Simulation summary

hybrid DFT (HSE06) gives Ti_{Si} in Zr₂Si (dizirconium silicide) [I4/mcm] (1 in 8) a substitution energy of 3.82 eV.
PBEsol+D3(BJ) gives AgBC₄P₄ [P-43m] an electron effective mass of 1.88 electron masses.